DFT results

Calculations on Mg on Zr's site next to Si on Zr's site in monoclinic ZrO2 [P21/c] (charge -1, spin 1/2, about C1 symmetry, nucleus: O with 3 Zr at 2.06 to 2.18 Å, 2.51 Å from the atom with the most spin) with DD-PBE0 on HSE06 geometries (remark: this charge is never the stable one) yield a ¹⁷O Fermi contact term of -16.3 MHz, a ¹⁷O anisotropic HFCC A_aniso (A∥ = A_iso + 2A_aniso) of -15.2 MHz and a Voronoi spin population of the atom of 0.089 electrons.
With DD-PBE0 on HSE06 geometries, we obtain for C on O's site next to Nb on Hf's site in monoclinic HfO2 [P21/c] (charge -2, spin 1/2, on the O site with 4 Hf at a mean 2.20 Å, about C1 symmetry, nucleus: O with 3 Hf at 2.12 to 2.22 Å and 1 Nb at 2.22 Å, 2.22 Å from the atom with the most spin) a ¹⁷O Fermi contact term of -3.12 MHz, a ¹⁷O anisotropic HFCC A_aniso (A∥ = A_iso + 2A_aniso) of -3.88 MHz, a ¹⁷O quadrupole coupling constant of -0.89 MHz and a Voronoi spin population of the atom of 0.035 electrons.
Calculations on zirconium substituting for indium paired with the oxygen self-interstitial in bixbyite indium oxide [No. 206] (charge 0, spin 1/2, on the In site with 6 O at a mean 2.19 Å, about C1 symmetry, nucleus: O with 1 Zr at 2.01 Å, 1 O at 2.09 Å and 1 In at 2.10 Å, part of the defect and with the most spin) with PBEsol on HSE06 geometries (remark: this charge is never the stable one) yield a ¹⁷O Fermi contact term of -32.2 MHz, a ¹⁷O anisotropic HFCC A_aniso (A∥ = A_iso + 2A_aniso) of -78.0 MHz, a ¹⁷O quadrupole coupling constant of -7.64 MHz and a Voronoi spin population of the atom of 0.499 electrons.
With HSE, we obtain for carbon substituting for aluminum paired with magnesium substituting for aluminum in alpha-alumina (charge -1, spin 1/2, about C1 symmetry, nucleus: O with 1 C at 1.40 Å and 3 Al at 1.93 to 2.23 Å, 1.4 Å from the atom with the most spin) a ¹⁷O Fermi contact term of -36.3 MHz, a ¹⁷O anisotropic HFCC A_aniso (A∥ = A_iso + 2A_aniso) of -12.1 MHz, a ¹⁷O quadrupole coupling constant of -9.42 MHz, a nuclear quadrupole coupling asymmetry η of 0.24, a Voronoi spin population of the atom of 0.061 electrons and a l = 0 projected spin population in the atom's PAW sphere of 0.004 electrons.
Calculations on strontium substituting for gallium in monoclinic gallium oxide (charge +1, spin 1, on the Ga site with 6 O at a mean 2.00 Å, about Cs symmetry, nucleus: O with 2 Ga at 1.89 to 2.07 Å and 1 Sr at 2.39 Å, with the most spin, mean of 2 alike) with DD-PBE0 on HSE06 geometries (remark: a lower, rearranged state exists) yield a ¹⁷O Fermi contact term of -45.4 MHz, a ¹⁷O anisotropic HFCC A_aniso (A∥ = A_iso + 2A_aniso) of -49.0 MHz, a ¹⁷O quadrupole coupling constant of -10.1 MHz and a Voronoi spin population of the atom of 0.637 electrons.
Calculations on carbon substituting for silicon paired with sulfur substituting for oxygen in quartz (silica) [No. 154] (charge +1, spin 1/2, about C1 symmetry, nucleus: O with 2 Si at 1.61 Å, 3.15 Å from the atom with the most spin) with PBEsol on HSE06 geometries yield a ¹⁷O Fermi contact term of -3.08 MHz, a ¹⁷O anisotropic HFCC A_aniso (A∥ = A_iso + 2A_aniso) of -1.73 MHz, a ¹⁷O quadrupole coupling constant of -5.09 MHz and a Voronoi spin population of the atom of 0.012 electrons.
With r2SCAN on HSE06 geometries, we obtain for silver substituting for zinc paired with sodium substituting for zinc in wurtzite zinc oxide [No. 186] (charge 0, spin 1, about Cs symmetry, nucleus: O with 3 Zn at 1.96 to 1.97 Å and 1 Ag at 2.13 Å, 2.13 Å from the atom with the most spin) (remark: in a test radical the isotropic part was over 25% off the all-electron value) a ¹⁷O Fermi contact term of -7.31 MHz and a ¹⁷O anisotropic HFCC A_aniso (A∥ = A_iso + 2A_aniso) of 4.42 MHz.